First-principles data

Compound	Symmetry	Case	Functional	Remark	Result
electron-attachment-induced fragmentation of vapor-phase SnClBr into SnCl⁻ and neutral Br	-	-	r2SCAN-D4//ωB97X-D3(BJ)	not checked against measurements	reaction threshold energy from thermochemistry at 0 K 2.01 eV
initially clean wurtzite ZnO(10-10) surface after adsorption of 6.0 HCl molecules per nm²	-	removal of one surface atom as ZnCl2(g), 1.34 nm² surface cell	r2SCAN+rVV10	not checked against measurements; an upper bound	ΔE_removal at the most favorable site found, with any ligands drawn from the surface 2.39 eV
cubic Y2O3	Ia-3	interstitial Ti	HSE06	a lower state may be missing; this method missed its lab check on levels	zero-phonon energy for hole capture at a centre of charge +2 3.01 eV; relaxation energy E_rel (hole capture, initial charge +2) 1.22 eV; mean phonon energy of the q → q + 1 hole-capture transition with q = +2 56 meV; S (Huang–Rhys, lower bound) for h⁺ capture at q = +2 21.6; classical activation barrier to radiationless hole capture at a centre of charge +2 0.65 eV; vertical emission energy for radiative hole capture by the +2 state 1.79 eV
non-polar orthorhombic (Pbcn) Hf0.5Zr0.5O2 with W on 6.25% of the cation sites and compensating vacancies on 3.12% of the cation sites	-	stress-free, one quasi-random Zr15Hf14W2O64 cell	r2SCAN+rVV10	-	volume per cation 35.69 Å3
LiTaO3	R3c	LiNbO3-type structure, in biaxial tension in (10-10), equal strains in the plane, free along its normal	RPBE	not checked against measurements; in r2SCAN an instability sets in before the peak	theoretical strength σth under biaxial loading (first maximum of true stress vs. strain) 7.87 GPa; in-plane equibiaxial strain ΔL/L0 at the stress peak 6 %
SiBrI3* → SiBrI2* + I* on the Si-terminated Mo3Si(110) surface	-	-	optB88-vdW//rev-vdW-DF2	the same calculation in rev-vdW-DF2 missed its lab check; the barrier may be too low, as DFT didn't follow the whole path; it probably has a faster way to split	activation energy (Ea) relative to the adsorbed reactant state 0.16 eV; saddle-point energy with respect to the gaseous reactant -2.33 eV
gaseous InF	-	name: indium monofluoride	r2SCAN-D4//ωB97X-D3(BJ)	not checked against measurements	ionization energy without geometry relaxation 9.93 eV; IP_ad 9.88 eV; vertical electron affinity EA_v 0.30 eV; adiabatic electron affinity (EA_a) 0.34 eV; VDE of the anion 0.37 eV
gaseous TeMe(vinyl)	-	name: methyl(vinyl)tellurium	binary-encounter-Bethe (BEB) theory on Hartree-Fock orbitals with an ωB97M-V threshold	not checked against measurements	total electron-impact ionization cross section at 8 eV 0.0892 Å²; total electron-impact ionization cross section at 10 eV 0.835 Å²; total electron-impact ionization cross section at 12 eV 1.75 Å²; total electron-impact ionization cross section at 15 eV 3.52 Å²; total electron-impact ionization cross section at 20 eV 6.35 Å²; total electron-impact ionization cross section at 30 eV 10.2 Å²